First-principles data

r2SCAN+rVV10 predicts that Rb2V2O5 in No. 12 has a max. atomic moment of 0.67 Bohr magnetons, a saturation magnetic polarisation Js of 0.00 T and a min(E_non-FM) − EFM of -44 meV per magnetic atom.

r²SCAN gives Cs2HgMnCl6 in R-3m a max. atomic moment of 4.39 Bohr magnetons, a saturation magnetic polarisation Js of 0.00 T and a min(E_non-FM) − EFM of -19 meV per magnetic atom.

r²SCAN gives MnSnO4 in No. 13 a max. atomic moment of 2.46 Bohr magnetons, a saturation magnetic polarisation Js of 0.00 T and a min(E_non-FM) − EFM of -3 meV per magnetic atom.

r2SCAN+U gives MnFeSiO4 in Cmc21 (remark: the magnetic order is undecided) a max. atomic moment of 4.21 Bohr magnetons, a saturation magnetic polarisation Js of 0.62 T and a min(E_non-FM) − EFM of -14 meV per magnetic atom.